Computed values

crystal, symmetry, system, functional, remark, result
Cu3AgRu2(010) surface, Amm2, 3.8 Å film, HSE06, -, density of states within about 0.2 eV of the Fermi level 0.511 states/eV per atom
GeBiTe3, P21/m, -, MS-B86bl, -, density of states within about 0.2 eV of the Fermi level 0.510 states/eV per atom
PtRh2V, Ama2, -, HSE06, -, density of states within about 0.2 eV of the Fermi level 0.555 states/eV per atom
La4GeSb, -, "slab cut parallel to the (001) plane, about 9 Å thick (on the ordered crystal's own axes), with P for the outermost Sb", HSE06, doubtful, density of states within about 0.2 eV of the Fermi level 1.167 states/eV per atom
Ga2ZnY3, -, "slab cut parallel to the (110) plane, about 10 Å thick, with In for the outermost Ga", r²SCAN, -, density of states within about 0.2 eV of the Fermi level 0.630 states/eV per atom
BiLuO2(11-20) surface, R-3m, 5.1 Å film, PBEsol, -, density of states within about 0.2 eV of the Fermi level 0.108 states/eV per atom
Sc2NO(001) surface, C2/c, 4.4 Å film, HISS, -, density of states within about 0.2 eV of the Fermi level 0.471 states/eV per atom
SrMnNiGe2, I-4m2, "(100) surface, 4.1 Å film", HSE12s, -, density of states within about 0.2 eV of the Fermi level 0.273 states/eV per atom; spin polarisation near the Fermi level 99.63 %; largest spin moment on one atom 4.313 μB
ordered PtGe0.5Sn0.5(001) surface, Pmmn, 13.7 Å film, PBEsol, -, density of states within about 0.2 eV of the Fermi level 0.376 states/eV per atom
In5Y4Sr, P4/mmm, -, PBEsol, -, density of states within about 0.2 eV of the Fermi level 0.577 states/eV per atom
YNiIn, P-62m, "(10-10) surface, 6.4 Å film", HSE06, doubtful, density of states within about 0.2 eV of the Fermi level 0.662 states/eV per atom
AgCu2Al4, I4mm, -, v2-sregTM, -, density of states within about 0.2 eV of the Fermi level 0.333 states/eV per atom
SnGe5(001) surface, P21/m, "10.1 Å film, hydrogen-capped", rev-vdW-DF2, -, density of states within about 0.2 eV of the Fermi level 0.025 states/eV per atom; surface energy relative to the bulk and H2 molecules 0.452 J/m²
InHf6N(11-20) surface, R-3, 12.6 Å film, r²SCAN, -, density of states within about 0.2 eV of the Fermi level 0.847 states/eV per atom
Al5CoIr4, P4/mmm, -, r²SCAN, -, density of states within about 0.2 eV of the Fermi level 0.167 states/eV per atom; spin polarisation near the Fermi level 39.36 %; shear modulus (Hill average) 133.4 GPa; Young's modulus (Hill average) 336.5 GPa; elastic constant C11 415.0 GPa; elastic constant C12 142.8 GPa
In3Au3Sb(10-11) surface, R-3, 13.2 Å film, PBEsol, -, density of states within about 0.2 eV of the Fermi level 0.360 states/eV per atom